Calculated properties

| formula | symmetry | case | method | remark | calculated band-gap energy [eV] |
|---|---|---|---|---|---|
| C1 Hf2 N4 Ti3 | I4mm | (110) surface, 4.4 Å thick film | rMS-RPBEl | - | 0.0 |
| Y2 Zn3 Zr1 | P-3m1 | (10-10) surface, 12.6 Å thick film | HSE06 hybrid DFT | - | 0.0 |
| Mn2 Ti1 V6 | C2/m | - | DFT (PBEsol) | - | 0.0 |
| N4 Sc4 Ti1 | I4/m | (100) surface, 3.5 Å thick film | WC | - | 0.0 |
| SrCaS2 | I41/amd | - | r2SCAN meta-GGA | - | 2.9 |
| Al3 Mg3 Zn1 | P63/m | (10-10) surface, 13.7 Å thick film | HSE06 hybrid DFT | - | 0.0 |
| Rb2KCu3AsP | R3m | - | DFT-LDA | - | 1.3 |
| Au4 Cu4 Ge1 | I4/mmm | (001) surface, 7.5 Å thick film | r2SCAN+SOC | - | 0.0 |
| Cu2CdSiTe4 | Fmm2 | - | HSEsol | - | 1.2 |
| MgYNi2Si2 | P-3m1 | (10-10) surface, 10.5 Å film | vdW-DF-cx | - | 0.0 |
| Cu1 Ir1 Ni3 Ta1 | R3m | - | DFT (PBEsol) | - | 0.0 |
| manganese titanate | Pnma | (001) surface, 10.2 Å thick film | HSE06 hybrid DFT | not the ground state; doubtful: the cells may differ in a second way, such as a distortion that only some of them made, so their differences needn't come from the stated change | 3.2 |